Simulation summary

When Ru substituting for Ag in AgBC4N4 (space group P-43m) (1 in 4) is calculated with PBEsol+DMFT, the maximum long-time d-shell magnetic moment in the paramagnetic phase is 2.480 μ_B and the largest instantaneous d-shell magnetic moment is 2.638 μ_B. When orthorhombic MnSiGe (space group Fmm2) is calculated with DFT-PBEsol, the density is 6.926 g/cm^3, the ⟨d$_{NN}$⟩ is 2.460 Å, the average distance d$_{avg}$ from Si to the 10 nearest atoms is 2.549 Å and the average distance d$_{avg}$ from Ge to the 10 nearest atoms is 2.557 Å. We ran PET-OMat-S+D3(BJ) (machine-learned potential) on rhombohedral Cu$_3$TaSSe$_3$ (space group R3m) and found that its Hill shear modulus is 25.34 GPa, its modulus of elasticity (Hill average) is 63.57 GPa, its stiffness matrix element C11 is 78.82 GPa, its stiffness matrix element C12 is 26.40 GPa, its stiffness matrix element C13 is 28.21 GPa and its stiffness matrix element C33 is 66.00 GPa. We ran DFT-PBEsol on Ba2MgAu6Si (space group R-3m) and found that its V/N is 23.8 A^3/atom. When a neutral Va$_{S}$ center (site 5 of 5) in triclinic TiSn$_3$S$_5$Se$_3$ (space group P1) (24 atoms/cell) is calculated with DFT (LDA), the near-Fermi-level density of states (DOS, window half-width ≈ 0.4 eV) is 0.168 states/eV per atom. We ran DFT-PBEsol on the (001) surface of Ta2Nb2Mn (space group I4/mmm) (8.1 Å film) and found that its work function φ is 4.13 eV. We ran r2SCAN+rVV10 on orthorhombic TaRh$_3$Co$_3$Al (space group Amm2) and found that its theoretical electronic band gap is 0.00 eV. When orthorhombic La$_3$Cu (space group Pnma) is calculated with MACE-MPA-0 (machine-learned potential), the ΔH$_f$ is -0.08 eV per atom. We ran mBEEF on the (11$\bar{2}$0) surface of rhombohedral CdAlSbSe (space group R3m) (10.8 Å thick) and found that its ionization energy is 5.62 eV. When tetragonal LaRhPdGa$_2$ (space group P4/nmm) is calculated with vdW-DF3-opt2, the near-Fermi-level density of states (DOS, window half-width ≈ 0.2 eV) is 0.549 states/eV per atom. When the (001) surface of tetragonal SrPd$_4$Si$_2$ (space group P4$_2$/mnm) (9.4 Å thick) is calculated with HSE12s (remark: doubtful: it includes the strain energy of another functional's geometry), the surface formation energy is 1.33 J/m². We ran DFT-PBEsol on rhombohedral CsAcTe$_2$ (space group R$\bar{3}$m) and found that its ΔH$_f$ is -1.47 eV per atom. We ran DFT-r2SCAN on a neutral O vacancy in Cs2TaOCl5 (space group I4mm) (36-atom cell) (remark: doubtful: the moment doesn't fit the electron count, so bands are partly filled on this k-mesh) and found that its net magnetic moment of the simulation cell (spin only) is 1.401 μ_B and its maximum local spin moment is 0.893 μ_B. We ran DFT-HSE06 on the (11-20) surface of MgPbSe2 (space group R3m) (6.0 Å film) and found that its theoretical direct gap E$_g$,dir is 2.364 eV. We ran PET-OMat-S (machine-learned potential) on a neutral Va$_{Cu}$ center in trigonal Ag$_8$Cu (space group P$\bar{3}$m1) (36-atom cell, Ag-rich growth conditions) and found that its ΔE$_f$ is 0.77 eV. When the (100) surface of tetragonal InGaWO$_6$ (space group P$\bar{4}$2$_1$m) (4.7 Å thick) is calculated with DFT-HSE06, the ⟨d$_{NN}$⟩ is 1.839 Å, the z$_{max}$ − z$_{min}$ of the slab's atomic positions is 4.615 Å and the shortest nearest-neighbor distance is 1.747 Å. We ran BEEF-vdW on a Sn$_{S}$ center in stannite CZGS (doped with 12.5% tin) and found that its theoretical occupied-unoccupied gap is 0.026 eV. When the (010) surface of orthorhombic SrAgBi (space group Pnma) (9.9 Å thick) is calculated with DFT-r2SCAN, the ionization energy is 3.48 eV. Experiment gives InAs (cubic, F-43m) an electron affinity of 4.9 eV. When the (001) surface of tetragonal indium(III) arsenide (InAs) (space group P4$_2$/mnm) (4.3 Å thick) is calculated with PBEsol+D3(BJ), the conduction band minimum below the vacuum level is 3.50 eV. We ran DFT-r2SCAN on a neutral P$_{i}$ center in monoclinic SrP$_4$ (space group P2$_1$/c) (30 atoms/cell) and found that its net magnetic moment of the simulation cell (spin only) is 0.997 μ_B and its maximum local spin moment is 0.144 μ_B. We ran DFT-r2SCAN on the (001) surface of orthorhombic LiCaSb (space group Pnma) (12.3 Å thick) and found that its conduction band minimum below the vacuum level is 1.67 eV. When the (001) surface of orthorhombic CuSn$_2$ (space group Pnma) (11.7 Å thick) is calculated with r2SCAN+SOC (remark: doubtful), the near-Fermi-level density of states (DOS, window half-width ≈ 0.2 eV) is 0.487 states/eV per atom. We ran BLYP on the (101) surface of tetragonal IrCoGe$_4$ (space group P4/mmm) (6.6 Å thick) and found that its near-Fermi-level density of states (DOS, window half-width ≈ 0.2 eV) is 0.547 states/eV per atom. When a neutral Y-on-Pd antisite (site 4 of 5) in Y3TaPd12 (space group P4/mmm) (32-atom cell, from the pure elements) is calculated with rMS-RPBEl (remark: doubtful: it includes the strain energy of another functional's geometry), the ΔE$_f$ is 1.26 eV.